Calculated properties

| formula | symmetry | system | method | remark | result |
|---|---|---|---|---|---|
| pyrochlore iridate Y$_2$Ir$_2$O$_7$ | - | dilute S dopant | r²SCAN | it replaces Ir; with a chemical potential of -0.79 eV for the replaced atom | enthalpy of solution from the pure element 1.38 eV |
| diphosphorus pentoxide (P$_2$O$_5$) | Fdd2, #43 | Cl-for-O substitution (Cl$_{O}$), site 16b at 0.08 0.31 0.02 | r²SCAN with HSE06 band edges | further charges may be stable | luminescence band width at room temperature for capture of a hole by the defect with charge -1 0.85 eV |